P21/c Hf0.5Zr0.5O2 co-doped with 6.25% Gd on the cation sublattice and 3.12% F on the anion sublattice, stress-free, one quasi-random Hf15Zr15Gd2O62F2 cell by r²SCAN (remark: not checked against measurements) => shortest edge of the pseudocubic cell 5.169 Å, middle edge of the pseudocubic cell 5.221 Å, longest edge of the pseudocubic cell 5.338 Å
gas-phase reaction CI3 → CI2 + I by r²SCAN-D4//PBE0-D3(BJ) (remark: the program warned about an electronic state) => bond dissociation enthalpy at 298 K 186.8 kJ/mol
a-In–Ga–Zn–O with cation ratio In:Ga:Zn = 1:1:4, Ga atom (bonded to 4 O; 2.99 Å from the defect) at interstitial H (charge -1; as H on metal; nearest metals Zn at 1.7 Å, Zn at 1.7 Å, In at 2.8 Å, Ga at 3.0 Å and Zn at 3.4 Å) by HSE06 on r²SCAN geometries (remark: such values missed their lab check; a learned potential made the glass; usually not the lowest form at this charge; the sign means little, as η is near 1) => quadrupole coupling C_Q of ⁷¹Ga -6.4 MHz
gas-phase oxygen transfer Rh(acac)(CO) + N2O → RhO(acac)(CO) + N2, acac: acetylacetonate by PW6B95-D3(BJ)//ωB97X-D3(BJ) (remark: the same calculation in ωB97M-V missed its lab check on activation energies; spin-contaminated) => activation enthalpy at 298 K (from separated reactants, singlet path) 51.4 kJ/mol
ZrO2 (polar orthorhombic Pca2₁) doped with Ba on 3.12% of the cation sublattice and charge-balanced by vacancies on 1.56% of O sites, (111) film at -1% biaxial strain, one quasi-random Zr31BaO63 cell, uniform polarization reversal with the polar and spacer layers swapping roles by r²SCAN (remark: the same calculation in r2SCAN+rVV10 missed its lab check; real films switch at far lower fields) => intrinsic coercive field from the path's steepest slope (forward) 8.7 MV/cm, intrinsic coercive field from the path's steepest slope (backward) 5.1 MV/cm
pristine Ru(0001), reaction [C4H9S]* + AlMe2(OiPr) → Me* + [C4H9S]AlMe(OiPr)* (AlMe2(OiPr) = isopropoxodimethylaluminium) at a full inhibitor layer of butanethiol (bound by BuSH → C4H9S* + ½ H2; 5.7 per nm²), less one molecule per cell,, 1.57 nm² cell by r²SCAN+rVV10 (remark: not checked against measurements; the separated products may be too high) => reaction energy (from the separated reactants to the separated products) 1.20 eV
gaseous W(NtBu)(NMe2), name: (tert-butylimido)(dimethylamido)tungsten by ωB97X-D3(BJ) (remark: a ground state's spin is unsure) => Hirshfeld charge on the W atom 0.35 e, Hirshfeld charge on the tert-butylimido ligand -0.25 e, Hirshfeld charge on the dimethylamido ligand -0.09 e, Hirshfeld spin population on the W atom 2.92, Hirshfeld spin population on the tert-butylimido ligand -0.02, Hirshfeld spin population on the dimethylamido ligand 0.09
CHC on Mo(111) by optB88-vdW//rev-vdW-DF2 (remark: the same calculation in rev-vdW-DF2 missed its lab check) => formation energy (against CH4(g) and H2(g)) 1.42 eV
S at the Σ7 (111) twist grain boundary in fcc Cu, substituting for Cu, 0.86 solute atoms per nm² by r²SCAN (remark: the solute changed the boundary's structure) => shortest S-Cu distance 2.34 Å, Bader charge of the S solute -0.76 e, expansion normal to the boundary, relative to the clean one 0.01 Å
TS of the protolysis ZrCl4(g) + HI(g) → ZrCl3I(g) + HCl(g), singlet path by ωB97X-D3(BJ) => Zr-Cl distance (breaking bond) 2.54 Å, Zr-Cl Mayer bond order (breaking bond) 0.66, H-I distance (breaking bond) 1.85 Å, H-I Mayer bond order (breaking bond) 0.52, Zr-I distance (forming bond) 2.94 Å, Zr-I Mayer bond order (forming bond) 0.60
3C-gallium phosphide, ruthenium replacing gallium (Ru_Ga), net spin 0 μB at charge +1 and 1 μB at charge 0 by HSE (remark: from an extrapolated curve; such barriers missed their lab check, and real ones can be far lower) => classical capture barrier from the configuration-coordinate curves (electron capture at charge +1) 1.68 eV
[Fe(C3H2O4)(H2O)4]⁺(aq), octahedral, sextet, ligand bound by 2 carboxyl O; ligand, in any protonation state: malonate by B3LYP-D4/C-PCM with no outer waters => highest harmonic wavenumber 3807 cm-1
quartz (silica) in P3221, No. 154, oxygen–tin defect pair (O_i–Sn_Si), charge +2, spin 1, about C1 symmetry, nucleus: O with 1 O at 1.22 Å, part of the defect and with the most spin by r²SCAN on HSE06 geometries => quadrupole coupling eQVzz/h of ¹⁷O -8.74 MHz, net spin on the atom (in its Voronoi cell) 1.137 electrons
wurtzite-type GaN with calcium substituted on 16.7% and silicon on 16.7% of the cation sites, stress-free, one quasi-random Ga32Ca8Si8N48 cell by r²SCAN+rVV10 (remark: this method missed its lab check) => optical permittivity perpendicular to c 5.34, optical permittivity along c 5.43
dissociative electron capture by gaseous Cr(CO)6 to form the Cr(CO)5⁻ anion and neutral CO by ωB97M-V//ωB97X-D3(BJ) (remark: not checked against measurements) => thermochemical threshold energy at 0 K -0.25 eV
pristine (100) surface of TiN, reaction BuSH → SBu* + H* (by S-H scission, with the H going to the surface's N; BuSH = butanethiol), 1.16 nm² cell by rev-vdW-DF2//r²SCAN+rVV10 (remark: not checked against measurements) => reaction energy (from the separated reactants to the adsorbed products) -0.86 eV